DFT results

formula, system, method, remark, result
gaseous MoH(SiH3)Cl4, -, ωB97X-D3(BJ), "a species has a lower, rearranged form", dipole moment 1.03 D
an isolated pair of neutral W and Pt atoms, "lowest electronic state found, positive if the Pt end is positive", scalar-relativistic r2SCAN, -, dipole moment (1.6 Å apart) 0.62 D; dipole moment (1.8 Å apart) 0.24 D; dipole moment (2 Å apart) -1.47 D; dipole moment (2.2 Å apart) -2.11 D